When Ti2VGaC in P4/mmm is calculated with r2SCAN, the 3d-projected electron count per Ti site in the occupied bands is 2.9, the occupied Ti 3d band center relative to the Fermi level is -2.33 eV, the 3d-projected electron count per V site in the occupied bands is 3.8, the occupied V 3d band center relative to the Fermi level is -2.05 eV, the 4s-projected electron count per Ga site in the occupied bands is 1.2 and the occupied Ga 4s band center relative to the Fermi level is -7.16 eV.